Task: estimate the r2SCAN+rVV10 result for a Mo atom (in ClMoO; bonded to O and Cl, and to 3 Mo of the surface) of reacted MoOCl4 (split into ClMoO (on Mo) and 3 × Cl (on Mo)) on bare Mo(110) (coverage 0.89 per nm²) (remark: other products may be lower).
Answer: interatomic distance between bonded Mo and O atoms 2.08 Å, interatomic distance between bonded Mo and Cl atoms 2.38 Å, shortest bond length Mo-Mo (to the surface) 2.37 Å, longest bond length Mo-Mo (to the surface) 2.79 Å and z − z(top heavy atom of the adsorbate-free surface) 1.9 Å